r2SCAN+rVV10 predicts that an O atom (bonded to 2 H, and to Ir of the surface) of intact adsorbed H2O on Ir(111), with a quarter layer of O in fcc hollows (2×2) (coverage 0.98 per nm²) has an O–H bond length of 0.97 angstrom, a bond length between adsorbate O and surface Ir of 2.23 angstrom and a vertical distance above the highest heavy atom of the adsorbate-free surface of 1.0 angstrom.
rev-vdW-DF2 gives a 4-atom Ta cluster on graphene (lowest form found, unreacted with the surface) (remark: the same calculation in r2SCAN+rVV10 missed its lab check) a binding energy per atom relative to isolated adatoms (positive = bound) of 3.26 eV, an energy to remove one atom from the cluster as an isolated adatom of 4.47 eV, a ΔE per atom relative to bulk metal of 3.33 eV, an average energy per atom needed to remove all atoms of the cluster from the surface to vacuum as free atoms of 4.92 eV and a dissociation energy into adsorbed 2-atom and 2-atom clusters of 6.01 eV.
B2GP-PLYP-D3(BJ)//ωB97X-D3(BJ) predicts that the gas-phase dissociation Ru(CO)3(OH2) → Ru(CO)2(OH2) + CO (remark: not checked against measurements) has a dissociation energy at 0 K of 1.63 eV.
HSE06 on r2SCAN geometries predicts that an O atom (bonded to 4 In; 2.29 Å from the defect) at an O vacancy (charge +2; the missing O was bonded to 4 In and 1 Ga; nearest metals Ga at 2.2 Å, In at 2.2 Å, In at 2.4 Å, In at 2.5 Å and In at 2.6 Å) in amorphous indium-gallium oxide (3:1 In:Ga) (remark: such values missed their lab check; a learned potential made the glass; includes a lasting rearrangement of the glass) has a ¹⁷O quadrupole coupling C_Q (eQV_zz/h) of 0.68 MHz.
DD-RSH-CAM predicts that a Si_F center in rhombohedral YOF (R-3m) (remark: the carriers may be the host's own; a charge may not be stable; the host's gap may be too wide) has a transition level ε(4-/3-) measured from the VBM of 7.60 eV, a transition level ε(4-/3-) measured down from the CBM of 0.93 eV, a transition level ε(5-/4-) measured from the VBM of 8.22 eV and a transition level ε(5-/4-) measured down from the CBM of 0.31 eV.
RPBE//r2SCAN+rVV10 predicts that the etch step *HfCl2 + HCl(g) → *HfCl2-Cl + H (on 1 O) (HCl splitting its H-Cl bond; once the site has reacted with 2 HCl) on clean m-HfO2(001) (1.06 nm² surface cell) (remark: not checked against measurements; the surface is metastable, as it has a lower form) has a reaction energy ΔEr from the isolated reactants to the product of -0.27 eV.
rev-vdW-DF2 predicts that RuH adsorbed on the Ru (0001) facet has a net QTAIM charge on the adsorbate of -0.15 e, a ΔWF on adsorption, 1.02 nm² per adsorbate of -0.37 eV and a highest harmonic wavenumber of the adsorbate of 1404 cm^-1.
ωB97M-V/SMD//B3LYP-D4 predicts that the aqueous oxidation of the Si-As bond of SiH2(OH)-AsH2 (a cluster model of arsenic-doped silicon) by HO2⁻ (stepwise oxidative pathway, 1 M etchant, 3 added explicit waters) (remark: this method missed its lab check) has a gas-phase electronic energy component of the Gibbs free energy of activation at 25 °C of 14.7 kJ/mol, a ΔΔG‡_solv (continuum model, 25 °C) of 18.6 kJ/mol, a ΔZPVE term in ΔG‡ (25 °C) of -1.3 kJ/mol, a ΔH_therm contribution to ΔG‡(25 °C) of -2.1 kJ/mol and a −TΔS contribution to ΔG‡ at 25 °C of 7.5 kJ/mol.
r²SCAN gives an O atom (bonded to 2 In and 1 Zn; 3.11 Å from the defect) at interstitial H (charge -1; as H on metal; nearest metals In at 1.8 Å, In at 2.8 Å, Zn at 3.1 Å, Ga at 3.1 Å and Zn at 3.3 Å) in a-InGaZnO4 model prepared by cooling at 270 K/ps (remark: such values missed their lab check; a learned potential made the glass; usually not the lowest form at this charge; the sign means little, as η is near 1) a ¹⁷O quadrupole coupling C_Q (eQV_zz/h) of 5.28 MHz and a ηQ of 0.97.
r2SCAN+rVV10//rev-vdW-DF2 gives the reaction Al(acac)(CH3)* → Al(acac)* + CH3* on Mo(321) (acac: acetylacetonate) (remark: this method puts whole depositions too far uphill) a reaction energy relative to isolated adsorbed species, without coadsorbate interactions of -0.64 eV.
r2SCAN+rVV10 gives tetragonal (P42/nmc) Hf0.5Zr0.5O2 with Lu on 6.25% of the cation sites and compensating vacancies on 1.56% of the O sites (clamped to the polar phase's (111) plane at +2% biaxial strain, in its own lowest orientation, one quasi-random Hf15Zr15Lu2O63 cell) (remark: the tetragonal cell is distorted, and is tetragonal only on average) a mean Bader net atomic charge on lutetium of 2.23 e, a mean Bader net atomic charge on hafnium of 2.73 e, a mean Bader net atomic charge on zirconium of 2.69 e and a mean Bader net atomic charge on oxygen of -1.36 e.
PBEsol ΔSCF on r2SCAN+rVV10 geometries gives an F atom (in F4W; bonded to W, and to Al of the surface; one of 2 alike) of reacted WF6 (split into F4W (on Al and N) and 2 × F (on Al)) on clean AlN(10-10) (at a coverage of 1.08/nm²) (remark: not checked against measurements; other products may be lower) a ΔBE(F 1s) vs. F bonded to W in WF6(g) of -2.72 eV.
transition-state theory on ωB97M-V//PBE0-D3(BJ) with Lindemann falloff predicts that the gas-phase reaction Al(CH3CH(CH2)CH3)2Cl → AlH(CH3CH(CH2)CH3)Cl + CH3C(CH2)CH3 (remark: this method missed its lab check on main-group rates) has a common logarithm of the gas-phase rate coefficient in s⁻¹ at 300 °C, N2 pressure 100 Pa of 2.3.
r2SCAN+rVV10 predicts that the reaction SiH2(g) → SiH2* (addition to dangling bonds; the Si atom bridges the two sites) at the two atoms of one dimer (bare Si and bare Si) on otherwise Cl-covered Si(001)-2×1 (2.36 nm² cell) has a length of the shorter of the two new Si–Si bonds in the product of 2.32 angstrom and a length of the longer of the two new Si–Si bonds in the product of 2.32 angstrom.
PBE0-D3(BJ) predicts that the gas-phase reaction MoCl5(OH) → MoCl5 + OH (remark: not checked against measurements) has a BDE at 298 K of 185.0 kJ/mol and a reaction entropy at 298 K and 1 bar of 151 J/(mol K).
ωB97X-D3(BJ) predicts that a ligand-transfer intermediate in the gas-phase reaction CuI + Al(CH3)3 → Cu(CH3) + Al(CH3)2I (on the singlet surface, new bonds made with the old ones still present) has a S − S(separated reactants) at 298 K and 1 bar of -153.6 J/(mol K), a length of the extra copper-aluminum bond connecting the two reaction partners of 2.37 angstrom, a Mayer bond order for the additional inter-reactant Cu-Al bond of 0.29 and a Hirshfeld partial charge summed over the first reactant's atoms of 0.16 e.
r2SCAN with HSE06 band edges predicts that a C_As center in AlAs (optimal growth conditions for doping, C at 0 eV and As at -0.87 eV on a chemical-potential scale where the pure elements are 0) (remark: not checked against measurements) has a defect formation energy ΔHD,q (q = -1, EF = EV) of 2.19 eV and a ΔHf (EF = E_VBM + Eg/2) of 1.14 eV.
r2SCAN ΔSCF on r2SCAN+rVV10 geometries predicts that an F atom (in F5Mo; bonded to Mo, and to 2 Co of the surface; one of 2 alike) of the adsorbed product of the step MoF6 → MoF5* + F* on bare Co(0001) (coverage 1.19 per nm²) (remark: its lab check passed, but had no case like this; the product may have lower forms) has a F 1s binding energy (referenced to the Fermi level, calibrated to one measured line) of 683.80 eV.
r²SCAN predicts that Cl substituting for Si at the coincidence interface of tetragonal MoSi2(110) with N-terminated TiN(111) (1 solute per 0.71 nm², 4:9 surface unit cell match, twist angle 0.1°, TiN strain 0.9% and 0.6%) (remark: not checked against measurements; an idealized interface, with no sites tried inside the TiN; the fracture surfaces are metastable) has a free surface segregation energy, bulk MoSi2 substitutional site → MoSi2 fracture surface (negative when surface-bound) of -6.37 eV.
rev-vdW-DF2 predicts that HCN(ads) on RuAl(100) with Al termination has a ΔE_ZPE upon adsorption of 0.06 eV, a net QTAIM charge on the adsorbate of -2.11 e, a ΔWF on adsorption, 1.07 nm² per adsorbate of 0.20 eV and a highest harmonic wavenumber of the adsorbate of 2505 cm^-1.
CCSD(T)//ωB97X-D3(BJ) gives electron-impact cracking of TaBr5 gas to TaBr4⁺ + Br + 2e⁻ (remark: not checked against measurements) a 0 K thermochemical threshold energy of 9.66 eV.
HISS predicts that a Pt_i center in α-quartz SiO2 (total magnetic moment 0 μB for q = +2 and 1 μB for q = +1) has a generalized coordinate change ΔQ, charge states +2/+1 of 6.62 amu^½ Å and a maximum atomic displacement between charge states +2 and +1 of 0.49 angstrom.
HISS gives an O vacancy near the interface of amorphous Al2O3 on amorphous In3GaZn2O8 (1.7 Å into the amorphous In3GaZn2O8 from interface 2, total charge 0, reaction: the O vacancy + H2 → 2 H on its cations) (remark: one path at one site in one model; an end point may not be fully relaxed; not checked against measurements) an initial-state energy, EIS, with the lone neutral site and H2 in the gas phase as the energy zero of 0.56 eV, an apparent reaction barrier measured from the isolated neutral site and gaseous H2 of 1.59 eV and an energy change from the isolated neutral site and gaseous H2 to the final state of 0.32 eV.
r2SCAN+rVV10//rev-vdW-DF2 gives an adlayer of atomic P on Si-terminated CoSi2(111) (1.12 nm² cell) (remark: not checked against measurements) a mean formation energy per adsorbate at 16.1 per nm², against PH3(g) and H2(g) of -0.48 eV.
optB88-vdW//rev-vdW-DF2 gives CH2CC adsorbed on N-terminated ε-TaN(10-11) (remark: the same calculation in rev-vdW-DF2 missed its lab check) an E_form using CH4 gas and H2 gas as references of 2.35 eV.
scalar-relativistic r2SCAN gives the copper–rubidium neutral-atom pair in isolation (lowest state found, impact parameter b = 0, vs. Ecm) (remark: not checked against measurements) a classical turning point at 1 eV of 1.925 angstrom, a classical turning point at 3 eV of 1.768 angstrom, a classical turning point at 10 eV of 1.530 angstrom, a classical turning point at 30 eV of 1.290 angstrom, a classical turning point at 100 eV of 1.024 angstrom and a classical turning point at 300 eV of 0.805 angstrom.
r²SCAN predicts that Ag transport along the Σ9 (221) symmetric [1-10]-tilt grain boundary in face-centered cubic Cu (remark: this method missed its lab check) has an energy penalty for substitutional occupancy by Ag relative to its most stable state there of 0.00 eV, an energy difference between the substitutional Ag–vacancy pair on Cu sites and the most stable state of Ag there of 0.10 eV and an interstitial or interstitialcy Ag defect energy, with the most stable Ag state there as zero of 0.88 eV.
PBE0-D3(BJ)//ωB97X-D3(BJ) gives the dissociation of NiCl(NH2) into Ni(NH2) and Cl in the gas phase (remark: not checked against measurements) a dissociation energy at 0 K of 4.28 eV.
RPBE gives the bcc Mo(110) / about 7 Å of melt-quenched MoO2 / fcc Rh(111) junction (the lowest in energy of 3 small samples, listed from the bottom up, matched at 14:15 surface cells, strained by up to 1.7%, each crystal's close-packed rows turned from the last one's by 11°) (remark: the same calculation in r2SCAN missed its lab check; a learned potential made the glass) a rigid work of separation at the weakest rigid cut of 0.94 J/m², a relaxed work of separation at the weakest unrelaxed cut of 0.15 J/m², a rigid-cut work of separation, lower Mo/MoO2 of 8.22 J/m² and an unrelaxed separation work between the MoO2 and the overlying Rh of 5.00 J/m².
r2SCAN+rVV10 predicts that a surface O atom (bonded to H and 2 Zn; 0.2 Å above the adsorbate-free surface's top heavy atom) beside the adsorbed product of the step O-GaEt2* + H2O → O-GaEt(OH)* + C2H6 (earlier: GaEt3 binds at O-H and loses Et as C2H6) on hydroxylated (0001) slab of wurtzite ZnO (bridging OH: 5.6 nm⁻²) (at a coverage of 0.92/nm²) (remark: the slab has an unscreened polarization field; the product may have lower forms) has an O–H bond length of 0.96 angstrom, a distance from O to its nearest bonded Zn neighbour of 2.05 angstrom and a longest O–Zn bond of 2.08 angstrom.
r2SCAN ΔSCF on r2SCAN+rVV10 geometries predicts that an F atom (bonded to 2 W of the surface) of reacted SiF4 (split into F3Si (on W) and F (on W)) on clean W(110) surface (at a coverage of 0.88/nm²) (remark: its lab check passed, but had no case like this; other products may be lower) has a F 1s binding energy (referenced to the Fermi level, calibrated to one measured line) of 684.18 eV.
HSE06 on r2SCAN geometries predicts that a Ga atom (neighbours O at 1.80, 1.86, 1.87 and 1.87 Å; nearest metal Ga at 2.99 Å; 2.43 Å from the defect) at interstitial H (charge +1; as a hydroxyl; nearest metals Ga at 2.4 Å, Ga at 2.4 Å, Ga at 2.7 Å, Ga at 2.7 Å and Ga at 2.7 Å) in Ga2O3 (amorphous) (remark: such values missed their lab check; a learned potential made the glass) has a ⁷¹Ga C_Q of 13.8 MHz and a ηQ of 0.42.